Computed values

Ru (space group P63/mmc), ordered alloy with platinum at a site fraction x = 1/16 on the ruthenium sublattice, neutral Ru15Pt supercell, space group P-6m2
functional: PBEsol
average lattice parameter a referred to the host unit cell: 2.696 Å
average lattice constant ⟨c⟩ in terms of the host cell: 4.262 Å

TiN (space group Fm-3m), ordered alloy with Si on 1 of 8 N sites, neutral Ti8N7Si cell of symmetry Fm-3m
functional: PBEsol
average lattice parameter a referred to the host unit cell: 4.319 Å